DFT results

Task: estimate the r2SCAN+U result for MgNb4VO12 (space group P1).
Answer: splitting between the top valence band and the next same-spin band 0.01 eV

Q: What does r2SCAN+U+rVV10 give for Na2VCl5 (space group C2/m, monoclinic)?
A: The V quadrupolar coupling constant C_Q (absolute value) is 4.11 MHz and the highest pure quadrupole resonance frequency of vanadium is 0.866 MHz.

Q: What does DFT (r2SCAN) give for ZnP4O11 (zinc ultraphosphate) (space group P21/c, monoclinic)?
A: The energy spacing of the two uppermost valence bands is 0.00 eV.

Task: estimate the DFT (r2SCAN) result for SrRu4Sb12 (space group Im-3, cubic).
Answer: DOS at the Fermi level 0.43 per eV per atom

Task: estimate the DFT (r2SCAN) result for Sc2Cu5Zn12 (space group R-3m, rhombohedral).
Answer: DOS at the Fermi level 0.38 per eV per atom

Task: estimate the r2SCAN with spin–orbit coupling result for C10H20N2NiS4 (space group P21/c, monoclinic).
Answer: valence-band spin-splitting energy 0.00 meV, VB spin-splitting coefficient α 0.00 eV Å, magnitude of the conduction-band spin splitting 0.00 meV and spin-splitting strength α in the conduction band 0.00 eV Å

Task: estimate the DFT (r2SCAN) result for Co5Zn (space group C2/m, monoclinic).
Answer: shortest Co–Co bond length 2.41 Å and Co–Zn nearest-neighbor distance 2.53 Å

Q: What does DFT (r2SCAN) give for Ni5Si2 (space group C2/c)?
A: The ε_1 at 633 nm is -4.9 and the imaginary dielectric function ε_2(633 nm) is 16.

Task: estimate the DFT (r2SCAN) result for Zr5Zn3 (space group Cmmm, orthorhombic).
Answer: average Bader charge of Zr 0.71 e and average Bader charge of Zn -1.18 e

Task: estimate the DFT (r2SCAN) result for LaAuZnP2 (space group P3m1, trigonal).
Answer: occupied Zn 3d band centre relative to the VBM -8.13 eV, per-atom electron population of the occupied P(3p) states 4.1 and occupied P 3p band centre relative to the VBM -3.74 eV

Task: estimate the DFT (r2SCAN) result for Ti2VPt (space group P4/mmm, tetragonal).
Answer: theoretical electronic band gap 0.0 eV

Task: estimate the r2SCAN shifted to the HSE06 gap result for AgIrF5 (space group C2/c).
Answer: long-wavelength index of refraction 1.89, high-frequency dielectric constant ε_∞ 3.57, refractive index n (λ = 589 nm) 2.15, optical anisotropy Δn in the long-wavelength limit 0.264, birefringence at 589 nm 0.573 and direct-transition absorption onset at α = 1 × 10⁴ cm⁻¹ 2.24 eV